First-principles data

Au4In3Sn (I4/mmm) was studied in r2SCAN, where its reflectance dip wavelength equals 740 nm and its reflectance at the dip equals 79 %.
Ni2 Sc1 Zn1 (No. 225) was studied in r2SCAN, where its reflectance dip wavelength equals 550 nm and its reflectance at the dip equals 47 %.
Y3Pt3Al (Cmcm) was studied in r2SCAN, where its reflectance dip wavelength equals 400 nm and its reflectance at the dip equals 32 %.
Ca1 Mg4 Sn5 (No. 123) was studied in r2SCAN, where its reflectance dip wavelength equals 500 nm and its reflectance at the dip equals 48 %.
B2 Ni1 Ti2 (No. 127) was studied in r2SCAN, where its reflectance dip wavelength equals 660 nm and its reflectance at the dip equals 47 %.
Within r2SCAN, Rh5Ir (C2/m) is found to have a reflectance dip wavelength of 390 nm and a reflectance at the dip of 73 %.
Ag2 F7 Tl2 (No. 65) was studied in r2SCAN, where its reflectance dip wavelength equals 420 nm and its reflectance at the dip equals 4 %.
Ti4TaCo (Cmmm) was studied in r2SCAN, where its reflectance dip wavelength equals 400 nm and its reflectance at the dip equals 51 %.
Within r2SCAN, Sc2IrZn (P4/mmm) is found to have a reflectance dip wavelength of 390 nm and a reflectance at the dip of 34 %.
Within r2SCAN, MnAu5Zn4 (P4/mmm) is found to have a reflectance dip wavelength of 460 nm and a reflectance at the dip of 60 %.
ordered ScHf₀.₅Zr₀.₅N₂ (No. 10) was studied in r2SCAN, where its reflectance dip wavelength equals 480 nm and its reflectance at the dip equals 1 %.
Ni2 Sn4 Y3 (No. 12) was studied in r2SCAN, where its reflectance dip wavelength equals 590 nm and its reflectance at the dip equals 41 %.
C1 Sn2 Ti6 (No. 164) was studied in r2SCAN, where its reflectance dip wavelength equals 410 nm and its reflectance at the dip equals 41 %.
Within r2SCAN, Cu1 Gd1 (No. 221) is found to have a reflectance dip wavelength of 470 nm and a reflectance at the dip of 35 %.
Ag3 Al2 Mg1 (No. 194) was studied in r2SCAN, where its reflectance dip wavelength equals 510 nm and its reflectance at the dip equals 69 %.
Within r2SCAN, Ru1 Sn2 (No. 140) is found to have a reflectance dip wavelength of 570 nm and a reflectance at the dip of 37 %.